At the RPBE//r²SCAN+rVV10 level, the reaction O-Ge(OEt)3* + Se(SiMe3)2 → O-Ge(OEt)2(Se(SiMe3))* + SiMe3(OEt) (ligand swap with a co-reactant; following O-H* + Ge(OEt)4 → O-Ge(OEt)3* + EtOH; the grafted Ge is bonded to one O of the surface) on low-cristobalite SiO2(101) carrying 4.9 single (Q³) SiOH groups per 100 Å² (cell area 1.63 nm²) (remark: not checked against measurements) shows an energy of adsorption of the unreacted species (exothermic taken as negative) of 0.39 eV, an E_rxn (non-interacting reactants to non-interacting products) of -0.56 eV, an energy of the separated products relative to the separated reactants for the best site identified of -0.55 eV, a reaction energy from isolated reactants to adsorbed products (before desorption) of -0.10 eV and an energy change on desorption of the product molecule (adsorbed → gas) of -0.47 eV. At the hybrid DFT (HSE06) level, a Pd substitutional on Hf (Pd_Hf) in monoclinic HfO2 (charge +1, spin 1/2, about C1 symmetry, nucleus: Hf with 7 O at 2.03 to 2.33 Å, 2.33 Å from the atom with the most spin) shows a Voronoi atomic spin population ρ of -0.009 electrons, a Np↑ − Np↓ in the atom's PAW sphere of -0.001 electrons and a d-orbital spin population in the atom's PAW sphere of -0.008 electrons.